r2SCAN with spin–orbit coupling predicts that n-type conduction in SrYCuTe3 [No. 63] (remark: The undoped crystal's own electrons and holes change the coefficient by 10 μV/K or more up to 10¹⁹ per cm³ at 900 K, and the second set's often at heavier doping and lower temperature too. Those values hang on the gap, and on giving electrons and holes the same relaxation time. r2SCAN usually makes a gap too narrow. HSE06 gives these bands a gap of 0.97 eV) has a S (900 K, doping 1e+18 cm⁻³) of -238 μV/K, a S (900 K, doping 1e+19 cm⁻³) of -374 μV/K, a S (900 K, doping 1e+20 cm⁻³) of -197 μV/K and a S (900 K, doping 1e+21 cm⁻³) of -66 μV/K.
r2SCAN with spin–orbit coupling gives n-type conduction in Ba4AsPO [No. 63] (remark: The undoped crystal's own electrons and holes change the coefficient by 10 μV/K or more up to 10¹⁸ per cm³ at 900 K, and the second set's often at heavier doping and lower temperature too. Those values hang on the gap, and on giving electrons and holes the same relaxation time. r2SCAN usually makes a gap too narrow. HSE06 gives these bands a gap of 1.19 eV) a S (900 K, doping 1e+18 cm⁻³) of -482 μV/K, a S (900 K, doping 1e+19 cm⁻³) of -312 μV/K and a S (900 K, doping 1e+20 cm⁻³) of -142 μV/K.
r2SCAN+U+rVV10 gives TiGeO3 [No. 87] a calculated minimum direct energy gap of 2.01 eV.
r2SCAN gives Mg2Si2AsP3 [No. 5] a position of the strongest infrared absorption band of 472 cm^-1, an infrared intensity I_IR of the strongest IR-active phonon of 788 km/mol, a ΣI_IR of 3567 km/mol and a wavenumber of the highest-lying longitudinal polar phonon of 508 cm^-1.
r2SCAN predicts that Cs2CuF6 [No. 139] (remark: has imaginary modes) has a most negative phonon frequency of -16 cm^-1, a frequency of the highest phonon mode of 669 cm^-1 and a zone-center wavenumber ν_LO of the highest longitudinal mode of 669 cm^-1.
HSE06 with spin–orbit coupling predicts that n-type conduction in Cs2S3 (dicesium trisulfide) [No. 36] has a S (600 K, doping 1e+18 cm⁻³) of -570 μV/K, a S (600 K, doping 1e+19 cm⁻³) of -373 μV/K, a S (600 K, doping 1e+20 cm⁻³) of -186 μV/K and a S (600 K, doping 1e+21 cm⁻³) of -53 μV/K.
r2SCAN gives Sr2ZrO4 [No. 55] a square root of the 1D mean-square displacement of O at 0 K of 5.6 pm, a square root of the 1D mean-square displacement of O at 300 K of 8.0 pm, a square root of the 1D mean-square displacement of Sr at 0 K of 3.8 pm, a square root of the 1D mean-square displacement of Sr at 300 K of 7.7 pm, a square root of the 1D mean-square displacement of Zr at 0 K of 3.5 pm and a square root of the 1D mean-square displacement of Zr at 300 K of 7.5 pm.
r2SCAN gives Cu2BeGeS4 [I-42m] a C11 of 124 GPa, a C12 of 70.3 GPa, a C13 of 70.1 GPa, a C33 of 131 GPa, a C44 of 58.6 GPa and a C66 of 58.7 GPa.
r2SCAN gives LiCdPO4 [No. 33] a static dielectric constant of 9.2.
r2SCAN predicts that Al2CTe [No. 122] has a wavenumber of the highest-lying longitudinal polar phonon of 775 cm^-1.
r2SCAN predicts that ScAgGe [No. 189] has a mean onsite force constant of the scandium atoms of 95 N/m, a mean onsite force constant of the silver atoms of 91 N/m and a mean onsite force constant of the germanium atoms of 131 N/m.
r2SCAN predicts that Y2Cu2O2TeSe [P4mm] has an electron–LO-phonon coupling constant α_e of 0.993, a polaron binding energy for electrons of 35 meV, an e⁻ polaron eff. mass of 0.41 m₀, a Fröhlich α (holes) of 1.64, an E_bind of the hole polaron of 58 meV and a hole polaron effective mass of 0.81 m₀.
r2SCAN gives Mg2HgS3 [Fdd2] an index of refraction for a-polarized light of 2.211, a refractive index for light polarized along the b axis of 2.198 and a refractive index for light polarized along the c axis of 2.204.
r2SCAN gives SrAlB3O7 [No. 67] (T/K = 300) a frequency below which phonons contribute 50% of κ_L of 96 cm^-1 and a frequency below which phonons contribute 90% of κ_L of 436 cm^-1.
r2SCAN gives Ag2B2Se3S [No. 5] (T/K = 300) a cubic-to-harmonic force ratio in percent at classical thermal displacements of 18, a percentage of the inverse lifetime of heat-carrying phonons due to four-phonon collisions of 28 and a Wigner coherence term as a percentage of total κ_L of 22.
r2SCAN with spin–orbit coupling gives B2 ScIr [Pm-3m] (remark: The undoped crystal's own electrons and holes change the coefficient by 10 μV/K or more up to 10²⁰ per cm³ at 300 K, up to 10²¹ at 600 K and up to 10²¹ at 900 K, and the second set's often at heavier doping and lower temperature too. Those values, of which some even have their sign reversed, hang on the overlap, and on giving electrons and holes the same relaxation time. HSE06 gives these bands no gap) a σ/τ (undoped, 300 K) of 170 ×10¹⁸ per Ω m s, a σ/τ (undoped, 600 K) of 180 ×10¹⁸ per Ω m s and a σ/τ (undoped, 900 K) of 210 ×10¹⁸ per Ω m s.